We ran MS2 on CuGa2SbSe2 (I-4m2, #119) and found that its computed band gap is 0.0 eV.
When Ca2CoPt3 (C2/m, #12) is calculated with PBEsol, the transverse speed of sound in a polycrystal is 2.392 km/s and the elastic Debye temperature is 306.9 K.
When Bi2Si3Se9 (P63/m, #176) is calculated with TASK, the computed smallest direct gap is 2.310 eV.
When Ti4NiGaN2 (P-6m2, #187) (-1.5% strain applied along the [1-100] axis) is calculated with PBEsol+DMFT, the largest lasting moment of a d shell in the paramagnet is 0.100 μB, the largest instantaneous moment of a d shell is 1.549 μB and the mass enhancement of the quasiparticles is 1.220.
We ran rVV10 on TlGaSeTe (R3m, #160) and found that its formation energy is -0.2 eV per atom.
When RbRh3O6 (C2/m) (on the lattice of RbCo3O6) is calculated with PBEsol, the mean distance to the nearest neighbour is 2.035 Å and the mean distance from the Rh site to its 6 nearest neighbours is 1.985 Å.
We ran PBEsol on Ca2MgCu2 (Immm, #71) and found that its lowest optical phonon at the zone centre (negative if imaginary) is 103.3 cm⁻¹.
When Mg2TiAl (P4/mmm, #123) is calculated with PBEsol, the elastic constant C13 is 42.17 GPa, the elastic constant C33 is 133.0 GPa, the elastic constant C44 is 66.97 GPa and the Poisson's ratio (Hill average) is 0.234.